First-principles data

Task: estimate the HSE06 (relaxed in HSE06) + transition-state theory with r²SCAN prefactors result for H interstitial in amorphous In-Sn-Zn-O (In:Sn:Zn = 4:1:1) (site-averaged) (remark: a learned potential made the glass; not checked against measurements; only 5 of 18 sites gave a value; in r2SCAN it would probably ionise first at some sites; a larger cell would probably lower r2SCAN's barrier at most sites).
Answer: log10 of the lowest-barrier hop's rate per second (charge -1, from H on metal to a hydroxyl, at 100 °C) 3.6, log10 of the lowest-barrier hop's rate per second (charge -1, from H on metal to a hydroxyl, at 250 °C) 6.4 and log10 of the lowest-barrier hop's rate per second (charge -1, from H on metal to a hydroxyl, at 400 °C) 8.1

Task: estimate the r²SCAN + transition-state theory result for chlorine substituting for oxygen in amorphous InGaZnO₄ generated with a cooling rate of 270 K/ps (site-averaged) (remark: a learned potential made the glass; not checked against measurements; a lower hop is often missed; one hop doesn't show how mobile it is).
Answer: log10 of the lowest-barrier hop's rate per second (charge +1, Cl moves to another place, at 100 °C) -11.4, log10 of the lowest-barrier hop's rate per second (charge +1, Cl moves to another place, at 250 °C) -4.3 and log10 of the lowest-barrier hop's rate per second (charge +1, Cl moves to another place, at 400 °C) -0.4

Q: What does r²SCAN + transition-state theory give for an O vacancy in amorphous In-Al oxide (In:Al = 2:1) (mean over sites) (remark: a learned potential made the glass; not checked against measurements)?
A: The log10 of the lowest-barrier hop's rate per second (charge +2, the vacancy moves, at 100 °C) is 5.4 and the log10 of the lowest-barrier hop's rate per second (charge +2, the vacancy moves, at 250 °C) is 7.6.

Q: What does r²SCAN + transition-state theory give for O interstitial in amorphous In-Ga-Zn-O (In:Ga:Zn = 1:2:1) (site-averaged) (remark: a learned potential made the glass; not checked against measurements; it may sooner change its charge at most sites; a lower hop is often missed)?
A: The log10 of the lowest-barrier hop's rate per second (charge 0, the O-O bond passes to another pair of O, at 100 °C) is -1.9, the log10 of the lowest-barrier hop's rate per second (charge 0, the O-O bond passes to another pair of O, at 250 °C) is 2.4 and the log10 of the lowest-barrier hop's rate per second (charge 0, the O-O bond passes to another pair of O, at 400 °C) is 4.7.